DFT results

With r2SCAN meta-GGA, we obtain for the positive Frank partial dislocation in AlP [F-43m] (b = 1/3⟨111⟩, line direction ⟨110⟩, stacking fault on (111), lowest-energy core structure found, dislocation dipole array with core separation 19 Å) (remark: not checked against measurements) a minimum bond angle at the P core of 82 degrees, a maximum bond angle at the P core of 149 degrees, a min. ΔV_Voronoi/V_bulk, P core of -15.2 % and a most positive relative deviation of an atom's Voronoi cell volume from its bulk value at the P core of 15.8 %.
Calculations on the reaction N(CH3)2* + H2O* → HN(CH3)2* + OH* on Mo(111) with optB88-vdW//rev-vdW-DF2 (remark: not checked against measurements) yield a ΔrE for separately adsorbed species of -0.52 eV.
With HSE06 hybrid DFT, we obtain for a Si substitutional on As in ZB GaAs (in the q = -1 charge state) a diagonal element of the isotropic on-site force-constant matrix of Si of 13.4 eV/Å².
With harmonic transition-state theory on RPBE//rev-vdW-DF2, we obtain for the surface reaction CH3CH2CH_ads → CH3CH2C_ads + H_ads on single-crystal Co(0001) a lg(k_fwd/s⁻¹) at 200 °C of 12.4, a lg(k_fwd/s⁻¹) at 300 °C of 12.5, a lg(k_fwd/s⁻¹) at 400 °C of 12.6 and a lg(k_rev/s⁻¹) at 300 °C, site-normalised, unit coverages of 7.6.
Calculations on CH3C(CH)N adsorbed on the Ni(111) surface with r2SCAN+rVV10//rev-vdW-DF2 (remark: the same calculation in rev-vdW-DF2 missed its lab check) yield an E_form (ref. CH4(g), NH3(g), H2(g)) of 3.25 eV.
With r2SCAN+rVV10//rev-vdW-DF2, we obtain for the fragmentation of surface-bound Mo(H2O)(NH2) into surface-bound Mo(NH2) and H2O on the (001) face of beta-Mo2N terminated by molybdenum and nitrogen (remark: this method puts whole depositions too far uphill) a ΔrE for separately adsorbed species of 0.14 eV.
With HSE06 on r2SCAN geometries, we obtain for an O vacancy holding one H (charge 0; as H on metal; the missing O was bonded to 1 In and 2 Zn; nearest metals In at 1.6 Å, Zn at 2.2 Å, Zn at 2.4 Å, Zn at 3.1 Å and Ga at 3.4 Å) in amorphous InGaZnO_x (In/Ga/Zn molar ratio 1/1/2) (remark: not checked against measurements; a learned potential made the glass; it may ionize in a larger cell; this form is never the stable one in HSE06) a standard deviation of the full EPR spectrum due to In, Ga and H hyperfine splittings of 371.4 mT, a standard deviation of the complete electron paramagnetic resonance line shape from hyperfine coupling to all indium, gallium and hydrogen nuclei but the single largest contributor of 26.5 mT and a spin participation number divided by the number of atoms in the cell (N ≈ 160) of 0.038.
With rev-vdW-DF2//r2SCAN+rVV10, we obtain for the reaction MoCl5 → MoCl5* (between the inhibitors) at a full inhibitor layer of hexanethiol (bound by HexSH → C6H13S* + ½ H2; 6.1 per nm²), less one molecule per cell, on W(110) (clean surface) (simulation cell cross-section 1.48 nm²) (remark: not checked against measurements; the adsorbed precursor is ionized, so this holds only at about one per cell; the inhibitors move aside, over an unknown barrier; the reference layer relaxed to a lower form; the top may be a constrained point on the way into the layer) an activation barrier relative to the adsorbed state of 1.47 eV.
Calculations on a Zn atom (neighbours O at 1.87, 1.96 and 1.98 Å; nearest metal Ga at 3.02 Å; 1.94 Å from the defect) with the most spin in its sphere at an O vacancy (charge +1; the missing O was bonded to 1 In, 2 Ga and 1 Zn; nearest metals Ga at 1.7 Å, Zn at 1.9 Å, In at 2.5 Å, Ga at 2.7 Å and Ga at 3.0 Å) in amorphous InGaZnO_x (In/Ga/Zn molar ratio 1/3/6) with HSE06 on r2SCAN geometries (remark: a learned potential made the glass; it may ionize in a larger cell; this form is never the stable one in HSE06) yield a spin-up minus spin-down s-electron count in the atomic PAW sphere of 0.053 electrons, a p component of the local spin magnetization in the PAW sphere of 0.041 electrons and a spin-up minus spin-down d occupation in the atom's PAW sphere of 0.004 electrons.
Calculations on perovskite SrTiO3 with 1 La for Sr and 1 Al for Ti in 4 formula units (lowest arrangement found, (001) film at +2% biaxial strain, space group P1, pseudocubic axes a ≤ b, single domain at 0 K and fixed strain) with r2SCAN+rVV10 with PBEsol's Born charges and ε∞ (remark: this method missed its lab check; functionals disagree on how polar it is; for one orientation of the dopants; the cell is polar, so this may be a frozen ferroelectric's response; omits the quantum motion that keeps real SrTiO3 non-polar) yield a relative permittivity normal to the film between −1 and +1 MV/cm of 51.3, a polarisation response to a 1 MV/cm field normal to the film, in the less polarisable sense of 4.43 μC/cm2 and an energy-storage density W at 1 MV/cm normal to the film in the stiffer sense of 2.20 J/cm³.
With r2SCAN meta-GGA, we obtain for a Ga substitutional on Si next to an O substitutional on C in 4H-SiC (4H polytype, charge -1, C1 symmetry, atom: the defect's O, with 2 Si and 1 Ga as neighbours) (remark: the structure may be metastable in r2SCAN) an on-site force constant along the stiffest axis (all other atoms fixed) of 34.9 eV/Å², an on-site IFC (intermediate axis, other atoms fixed) of 8.52 eV/Å² and a smallest eigenvalue of the on-site force-constant matrix with all other atoms held fixed of 5.64 eV/Å².
With DFT (PBEsol), we obtain for Mg on Cu's site next to a vacancy of Cu in Cu [Fm-3m] (in the lowest form on its migration path) (remark: this method missed its lab check) a relaxation volume of 1.5 Å^3.
With scalar-relativistic Hartree-Fock, we obtain for a free pair of neutral manganese and bromine atoms (lowest-lying state found, unrestricted orbitals) (remark: unlike r2SCAN's) a net number of unpaired electrons at 1.6 Å of 6 and a net number of unpaired electrons at 1.8 Å of 6.
Calculations on the band of the antisymmetric deformation of CH3 bonded to C (mixed with the scissor of CH2 bonded to C and N; antisymmetric deformation of CH3 bonded to N; 7 modes per cell) at the reacting site after the step O-H* + Hf(NEtMe)4 → O-Hf(NEtMe)3* + HNEtMe on OH/H-terminated Si(100)-(2×1) (one of each per dimer, all OH on the same side of the dimer row) (supercell cross-section 1.2 nm²) with rev-vdW-DF2 (remark: the product may have lower forms) yield an intensity-weighted average harmonic wavenumber of 1431 1/cm.
Calculations on Al_Hf in the TiN(111)/m-HfO2(001)/TiN(111) stack (distance to the outermost electrode plane 3.1 Å, interface 1, in HfO2 (monoclinic), coordination 6 O, sheet density 6.3×10¹³ cm⁻²) with LAK (remark: one site in one model) yield a number of electrons the electrode gains from the defect, from Bader analysis of -0.22 and a Bader partial charge of Al of 2.60 e.
Calculations on a pseudomorphic Zn film on Nb(100) with RPBE (remark: the same calculation in r2SCAN+rVV10 missed its lab check on wetting) yield a differential formation energy per atom of monolayer 1, unstrained bulk metal reference (wetting if negative) of -0.75 eV, a ΔE per atom for adding monolayer 2 from unstrained bulk metal of -0.03 eV, a ΔE per atom for adding monolayer 3 from unstrained bulk metal of -0.03 eV, a γ(1 ML/substrate) − γ(bare substrate), with μ_metal = E_bulk of -1.09 J m-2, an Eb(1 ML) = (E_slab + N E_atom − EML/slab)/N of 1.49 eV and an E_buried − E_overlayer per film atom, for the first monolayer under the top substrate layer of 1.27 eV.
Calculations on C on O's site in monoclinic HfO2 [P21/c] (on the O site with 3 Hf neighbours at a mean 2.08 Å, net spin 0 μB at charge +4 and 1 μB at charge +3, in a metastable form at charge +4) with HSE06 hybrid DFT (remark: it has rearranged away from the named sites; the host also self-traps holes; such values missed their lab check) yield a 0 K emission peak width (FWHM) for capture of a VBM hole by the +3 charge state of 0.56 eV.
With TASK on r2SCAN+rVV10 geometries, we obtain for a metal-ferroelectric-metal stack of (111)-oriented Pca2_1 Hf0.5Zr0.5O2 and Al(111) electrodes at zero bias (film thickness 6 cation planes, chemically ordered alloy, face-centered cubic aluminum strained in-plane to match the film, atomically sharp interfaces, single-domain state, P measured from cubic fluorite) (remark: not checked against measurements) an out-of-plane internal field E_int in the film (positive if parallel to the polarization) of 0.8 MV/cm.
With RPBE, we obtain for a (101) twin in NiSi (MnP prototype) (remark: not checked against measurements; a lower structure may exist) a grain boundary energy of 0.516 J m-2.
Calculations on the aqueous cleavage of the Si-Cl bond of Si(OH)3-Cl by water (helped by HF) (3 further explicit waters, etchant at 1 mol/L, direct path with no adduct) with LC-ωPBE-D3(BJ)/SMD//B3LYP-D4 (remark: this method missed its lab check) yield a Gibbs free energy of the reactant complex relative to the separated reactants at 25 °C of 25.6 kJ mol⁻¹, a ΔG‡ relative to separated reactants (Si–O forming, Si–Cl breaking, 2 H transfers, 25 °C) of 56.0 kJ mol⁻¹ and a ΔG(separated reactants → product complex) at 25 °C of -6.7 kJ mol⁻¹.
Calculations on a free-standing (100) slab of antipolar orthorhombic (Pbca) Hf0.5Zr0.5O2 with 6 cation layers (top and bottom each with 1 replacement(s) of one O by 2 F per 27 Å² cell, alternating atomic layers of Hf and Zr, (hkl) in the 10.0 × 5.2 × 5.1 Å setting) with one-shot HSE06 on r2SCAN+rVV10 orbitals and geometries (remark: not checked against measurements; the k-mesh can miss a band edge) yield an average ionization potential of the two surfaces of 9.73 eV, an electron affinity averaged over both surfaces of 3.87 eV and a calculated band gap Eg (counting any surface states) of 5.86 eV.
Calculations on B substituting for Si at the coincidence interface of tetragonal MoSi2(110) with β-Si3N4(0001) (substituting on the most compressed Si site, one solute atom per 0.53 nm², matched at 3:1 surface cells, rotated by 29.9°, Si3N4 strained by 3.1% and 2.8%) with r2SCAN meta-GGA (remark: not checked against measurements; an idealized interface, with no sites tried inside the Si3N4; the solute relaxes over 1 Å off that site) yield a ΔE_seg from a substitutional site in bulk MoSi2 (negative = attractive) of -0.91 eV.
Calculations on NO adsorbed on Mo/Si-terminated tetragonal MoSi2(110) with rev-vdW-DF2 (remark: some starts fell apart, so it may be short-lived) yield a ΔE_ZPE upon adsorption of 0.05 eV, a net Bader charge of the adsorbate of -1.90 e, a change in work function due to adsorption of one adsorbate per 1.25 nm² of 0.24 eV and a maximum harmonic vibrational wavenumber of the adsorbate of 624 1/cm.
Calculations on the reaction PCl3 → PCl2* + Cl* (opening one of the surface's Si-Ge bonds) on H-terminated Si0.5Ge0.5(100)-(2×1) (one H per dimer atom) (supercell area 1.22 nm², p_gas = 10 Pa) with transition-state theory on r2SCAN+rVV10 (remark: this method missed its lab check on sticking probabilities; a lower path may exist; one random arrangement of the alloy; with estimated vibrations) yield a log10 of the site-normalised net rate (s⁻¹) at 150 °C, parallel reactions not considered of -12.6, a log10 of the site-normalised net rate (s⁻¹) at 250 °C, parallel reactions not considered of -10.3, a log10 of the site-normalised net rate (s⁻¹) at 350 °C, parallel reactions not considered of -8.6 and a log10 of the site-normalised net rate (s⁻¹) at 450 °C, parallel reactions not considered of -7.5.
Calculations on a Bi substitutional on Cu in Cu2O [Pn-3m] with r2SCAN with HSE06 band edges yield a ZPL energy for hole capture by the 0 charge state of 1.06 eV, a lattice relaxation energy for hole capture by the 0 charge state of 0.06 eV and a 300 K emission peak width (FWHM) for capture of a VBM hole by the 0 charge state of 0.13 eV.
With transition-state theory on rev-vdW-DF2//r2SCAN+rVV10, we obtain for MoO2Cl2 adsorbed on a full inhibitor layer of trichloro(propyl)silane (bound by Si(nPr)Cl3 + H* → SiC3H7Cl2* + HCl; 2.7 per nm²), less one molecule per cell, on amorphous Al2O3 with 7.2 OH per nm² (1.11 nm² cell, gas at 10 Pa) (remark: not checked against measurements; one patch of a glass that a learned potential made; the slab has a lower form; with estimated vibrations) a log10 of the equilibrium fractional coverage by the intact molecule at 400 °C, ignoring reactions of -7.3.
Calculations on the aqueous acid–base equilibrium [Pd(OH)2(H2O)2] ⇌ H⁺ + [Pd(OH)3(H2O)]⁻ with r2SCAN-D4/SMD//B3LYP-D4 with 12 explicit outer waters (remark: the same calculation in ωB97M-V/SMD missed its lab check; the method's mean absolute error on like measurements is 2.6 log units) yield a pK_a at 25 °C of 5.9.
With scalar-relativistic r2SCAN, we obtain for a free pair of neutral niobium and tantalum atoms (ΔE = E_pair − ΣE_atom, lowest electronic state identified) (remark: not checked against measurements) a pair potential V(r) at r = 0.35 Å of 10045.1 eV, a pair potential V(r) at r = 0.4 Å of 6886.7 eV, a pair potential V(r) at r = 0.45 Å of 4830.2 eV, a pair potential V(r) at r = 0.5 Å of 3402.6 eV, a pair potential V(r) at r = 0.6 Å of 1782.4 eV and a pair potential V(r) at r = 0.7 Å of 1010.4 eV.
Calculations on a surface N atom (bonded to H and Si, and to Si of the adsorbate; accepting an H bond from N, donating an H bond to N; 0.1 Å above the adsorbate-free surface's top heavy atom) beside the adsorbed product of the step N-H* + SiMe2(NMe2)2 → N-SiMe(NMe2)2* + CH4 on Si3N4(0001) (β phase, NH2: 6.0 nm⁻², NH: 6.0 nm⁻²) (coverage 0.67 × 10¹⁴ cm⁻²) with r2SCAN ΔSCF on r2SCAN+rVV10 geometries (remark: its lab check passed, but had no case like this; the product may have lower forms) yield a binding energy Eb of the nitrogen 1s level with respect to the vacuum level of the surface without adsorbates (calibrated to one measured line) of 401.25 eV, a N 1s chemical shift referenced to the substrate's own N 1s line of 0.83 eV, a N 1s XPS shift due to initial-state effects, measured from the substrate's own peak of 0.45 eV and a core-hole screening contribution to the N 1s BE shift relative to the substrate signal of 0.38 eV.
Calculations on Zr on Ga's site in GaAl7N8 [Cm] (an ordered alloy) with HSE06 hybrid DFT (remark: a lower state may be missing; a charge may not be stable; a further charge may be stable; this method missed its lab check) yield a q_min (lowest stable charge state) of -1 e.
With r2SCAN with semicore states, we obtain for a Zn atom (bonded to 4 O at 1.91 to 1.97 Å) in amorphous In-Zn oxide (In:Zn = 1:1) (defect-free, quenched sample 4) (remark: such values missed their lab check; a learned potential made the glass) a nuclear quadrupole coupling constant C_Q of ⁶⁷Zn of 24.6 MHz.
Calculations on wurtzite AlN with Zn on 16.7% of the cation sites and Hf on 16.7% of the cation sites ((0001) film at +2% biaxial strain, one quasi-random Al32Zn8Hf8N48 cell) with DFT-LDA (remark: not checked against measurements) yield an a of 3.256 Å and a unit-cell edge c of 4.898 Å.